rev-vdW-DF2 gives the (110) face of MgHf2Zr in P4mm (8.8 Å film) a work function φ of 3.90 eV.

DFT (PBEsol) predicts that the O_As defect in chalcopyrite cadmium tin arsenide (6.25% O) has a unit-cell edge length a of 6.070 Å, a cell length c of 11.77 Å, an average bond length at the dopant site (4 nearest neighbors) of 2.300 Å and a volumetric strain based on volume per atom of -2.975 %.

r²SCAN+rVV10 predicts that a sheet of PbSnSSe in Pm (1 layer) has a cleavage energy of 0.60 J/m².

PET-OMAD-S (machine-learned potential) predicts that Sc2AuGa3 in P3m1 has a wavenumber of the lowest-lying optical phonon at the Brillouin zone centre (negative if imaginary) of 95.79 cm⁻¹.

HSE06 hybrid DFT predicts that Te substituting for Cl in a sheet of CaZnAsCl (1 in 8) has a calculated maximum gap around the Fermi energy of 1.595 eV and a calculated HOMO-LUMO gap of 0.000 eV.

HSE06+D3(BJ) predicts that the Sb_Se defect (site 1 of 4) in ordered In0.75Ga0.25Se in P-6m2 (1 in 24) (remark: doubtful) has a total magnetization of the cell of 1 μ_B.

r2SCAN meta-GGA predicts that the (100) face of Ag5Ga4 in I4/mmm (9.9 Å film) has an average nearest-neighbor distance of 2.757 Å, a distance between the top and bottom atomic planes of the slab of 8.343 Å and a min. internuclear distance of 2.735 Å.

DFT (PBEsol) predicts that the neutral Ti_Mo defect in ZrTiMoCu in F-43m (32-atom cell, from the pure elements) has a formation energy E_f of 0.41 eV.